First-principles data

Al3CrZr24N32 (space group I4/mmm) by r2SCAN meta-GGA -> reflectance difference between polarizations at 555 nm 0 points
Cu4Co3AlO8 (space group P63/mmc, #194) by r²SCAN+U -> net magnetic moment μ 0.00 μB/atom
Ca2Mo2C3 (space group C2/m, #12), (20-1) facet by DFT (PBEsol) -> work function Φ 2.05 eV
Be2ZrGeN4 (space group I-42m, #121) by DD-RSH-CAM with spin-orbit coupling -> calculated E_g^dir − E_g (DD-RSH-CAM) 0.41 eV
Zn2W3O8 (space group P63mc, #186), temperature: 300, grain: 50 by Boltzmann equation in PET-MAD, on a structure that the potential relaxed and DFT didn't -> mean phonon thermal conductivity κ_ph at 300 K and 50 nm grain size from the Boltzmann transport equation with a machine-learned interatomic potential 4.71 W/m-K
RhIr3O8 (space group Cmmm, #65), (010) facet by r2SCAN meta-GGA -> work function Φ 6.21 eV
cinnabar (mercury sulfide), wavelength: 193 by HSE06 hybrid DFT -> n(193 nm, HSE06) 2.09, birefringence at 193 nm from the HSE06 band structure 0.157
In4ZrTiSe10 (space group P1, #1) by r²SCAN+rVV10 -> bulk modulus B_0 47 GPa
Tl4TiSnO6 (space group P21/c, #14) by r²SCAN+U -> density 8.77 g/cm3, energy above the convex hull of competing phases 36 meV/atom
GaSeCl (space group Pmn21, #31) by HSE06+D3 -> ΔH_f -1.00 eV/atom
Sn2As2S5 (space group P-3m1, #164) by r2SCAN meta-GGA -> density 4.48 g/cm3, energy above the convex hull of competing phases 209 meV/atom, cohesion energy 3.16 eV/atom
CsAg3Hg2SnAs4Se12 (space group P1, #1) by HSE06 hybrid DFT -> calculated smallest direct gap 1.47 eV, calculated E_g^SOC 1.44 eV
Nb3Mo3AlSi (space group R3, #146) by r2SCAN meta-GGA -> imaginary part of the interband dielectric function averaged over 800–2500 nm 60.9, spectrally averaged (700–1350 nm) volume-normalised absorption of a small nanosphere in water 3.7 μm² per μm³, spectrally averaged (400–700 nm) volume-normalised absorption of a small nanosphere in water 9.3 μm² per μm³
ZrTi3N3 (space group Cm, #8), spin-orbit: if heavy by r²SCAN with the coupling to phonons -> linear specific heat coefficient γ_el (r2SCAN, incl. any SOC correction) 10.85 mJ/(mol K²)
MoO3 (molybdenum trioxide) (space group R3c, #161) by r²SCAN+U -> shear modulus 27 GPa, elastic modulus 64 GPa
Be2GeSiN4 (space group I-42m, #121), temperature: 300 by Boltzmann equation in PET-MAD, on a structure that the potential relaxed and DFT didn't -> direction-averaged lattice thermal conductivity at 300 K from the phonon BTE with a machine-learning interatomic potential 88.21 W/m-K, largest principal value of the lattice thermal conductivity tensor at 300 K (machine learning interatomic potential, phonon BTE) 99.33 W/m-K, smallest principal value of the MLIP-based BTE lattice thermal conductivity tensor at 300 K 65.97 W/m-K, κ_ph anisotropy ratio (max/min, 300 K, MLFF + BTE) 1.51, directionally averaged lattice thermal conductivity κ_L of the isotopically pure crystal at 300 K from the phonon BTE with an ML potential 104.75 W/m-K, average phonon linewidth as a percentage of frequency at 300 K from a BTE calculation with a machine learning potential (MLP) 0.22 %